Q: What does r2SCAN meta-GGA give for a Ga atom (bonded to 4 O; 2.42 Å from the defect) at interstitial H (charge -1; as a hydroxyl; nearest metals Ga at 2.4 Å, Zn at 2.5 Å, In at 3.1 Å, Ga at 3.4 Å and Zn at 3.6 Å) in low-density non-crystalline InGaZnO4 (mass density 5.53 g/cm³) (remark: such values missed their lab check; a learned potential made the glass; metals trap two of the electrons, and in HSE06 such forms are almost never as stable as charge +1; includes a lasting rearrangement of the glass)?
A: The quadrupole coupling C_Q of ⁷¹Ga is -19.6 MHz and the field-gradient asymmetry η is 0.82.

Q: What does HSE06 on r2SCAN geometries give for a Ga atom (bonded to 4 O; 2.42 Å from the defect) at interstitial H (charge -1; as a hydroxyl; nearest metals Ga at 2.4 Å, Ga at 2.7 Å, Ga at 2.8 Å, Ga at 2.9 Å and Ga at 3.1 Å) in amorphous Ga2O3 (remark: such values missed their lab check; a learned potential made the glass; metals trap two of the electrons, and in HSE06 such forms are almost never as stable as charge +1)?
A: The quadrupole coupling C_Q of ⁷¹Ga is -28.1 MHz.

Task: estimate the r2SCAN meta-GGA result for a Ga atom (bonded to 4 O at 1.80 to 1.88 Å) (the lower in coupling of 2 such) in amorphous mixed oxide of indium, gallium and zinc in the atomic proportions 1:3:2 (defect-free quenched configuration #5) (remark: such values missed their lab check; a learned potential made the glass).
Answer: quadrupole coupling C_Q of ⁷¹Ga -17.3 MHz and field-gradient asymmetry η 0.38

Q: What does r2SCAN meta-GGA give for a Ga atom (bonded to 4 O; 3.74 Å from the defect) at interstitial H (charge -1; as H on metal; nearest metals Ga at 1.6 Å, Ga at 2.5 Å, Ga at 2.8 Å, Ga at 3.0 Å and Ga at 3.3 Å) in amorphous Ga-Zn oxide (Ga:Zn = 5:1) (remark: such values missed their lab check; a learned potential made the glass; usually not the lowest form at this charge)?
A: The quadrupole coupling C_Q of ⁷¹Ga is -17.9 MHz and the field-gradient asymmetry η is 0.38.